Calculated properties

BaAuIn3 (space group I4mm, tetragonal), (110)-plane biaxial strain: +1% by GGA-PBEsol → volume 27.3 Å³/atom
LaPt2Sn (space group R-3m, rhombohedral) by r²SCAN → resistivity from phonons at 300 K (in the basal plane) 14.57 μΩ cm, resistivity from phonons at 300 K (along c) 55.30 μΩ cm, electron-phonon coupling constant λ 0.544, electrons' mean free path at 300 K 7.397 nm
VNi5 (space group Cmmm, orthorhombic) by PBEsol+DMFT → largest lasting moment of a d shell in the paramagnet 0.192 μB, largest instantaneous moment of a d shell 1.892 μB, mass enhancement of the quasiparticles 1.534
ZrWSeTe3 (space group P3m1) by r2SCAN+rVV10 → density of states within about 0.2 eV of the Fermi level 0.245 states/eV per atom
Cd5S4Te (space group I-4m2, tetragonal) by r²SCAN → computed band gap 0.91 eV; vs observed: CdS0.8Te0.2 (alloy, wurtzite, P63mc): optical gap = 2.0 eV (film, direct allowed transition, optical transmission)
weberite-type La3TaO7 (space group Cmcm, orthorhombic), -3% [010] uniaxial strain, lateral dimensions fixed by r²SCAN → energy relative to the unstrained cell 7.848 meV/atom, uniaxial stress, positive in tension -5.743 GPa
Y2PtNi (space group P4/mmm, tetragonal) by GGA-PBEsol → formation energy -0.76 eV/atom
AgNi3Al4 (space group Cmmm, orthorhombic) by r²SCAN → electron-phonon coupling constant λ 0.316, electrons' mean free path at 300 K 12.15 nm
MgCd5Te6 (space group C222, orthorhombic) by mBJ → computed band gap 1.98 eV
NbCdI4 (space group C2/m, monoclinic) by rVV10 → density of states within about 0.2 eV of the Fermi level 0.743 states/eV per atom
RbScPH (space group P63mc, hexagonal) by GGA-PBEsol (remark: without LO-TO splitting) → highest zone-center phonon frequency 1357 cm-1
Pb2Ti3O8 (space group C2/m, monoclinic), under biaxial strain of +1.5% in the (010) plane, other dimensions fixed by HSE → computed smallest direct gap 3.170 eV
InGeSb (space group P63mc, hexagonal) by HSE → computed band gap 0.00 eV
ScNiRhSi2 (space group I-4m2, tetragonal) by HSE (remark: without LO-TO splitting) → highest zone-center phonon frequency 517 cm-1
LaNiAl4Ge2 (space group R-3m, rhombohedral), (0001)-plane biaxial strain: -1% by r²SCAN → strain normal to the (0001) plane 0.573 %
ZnO2 (space group Pa-3), -4.5% biaxial strain in the (001) plane by HSE06+BSE → binding energy of the lowest direct exciton 1.115 eV, energy of the lowest bright exciton 3.377 eV, refractive index at 589 nm with excitons 1.922
MgPb3SnSe5 (space group R3m) by PET-OMAD-S (machine-learned potential) → lowest optical phonon at the zone centre (negative if imaginary) 32.54 cm⁻¹
CoNi (space group R-3m, rhombohedral) by r²SCAN (remark: without LO-TO splitting) → highest zone-center phonon frequency 291 cm-1
HfCuSn (space group P63mc, hexagonal), uniaxial strain ∥ [1-100]: -2% by MACE-MPA-0 (machine-learned potential) → lowest optical phonon at the zone centre (negative if imaginary) 99.31 cm⁻¹
Sc2RuCo (space group Fm-3m, cubic) by WC (remark: doubtful: the average over energy may be far from the value at the Fermi level itself, and can even change the other way) → density of states within about 0.2 eV of the Fermi level 0.612 states/eV per atom
A15 Ta3Au, uniaxial strain ∥ [001]: +0.5% by DFT-LDA → density of states within about 0.2 eV of the Fermi level 1.429 states/eV per atom
CuAgZnGeS4 (space group I-4, tetragonal), shear strain of +1.12% between the [110] and [001] directions by GGA-PBEsol (remark: without LO-TO splitting) → highest zone-center phonon frequency 362 cm-1
Cs6Au2IBr3 (space group C2, monoclinic) by r2SCAN+D4 → mean electronic relative permittivity 2.813, long-wavelength refractive index (mean over directions) 1.677
Mg2Cd3HgS6 (space group P3m1, trigonal) by GGA-PBEsol → computed band gap 0.89 eV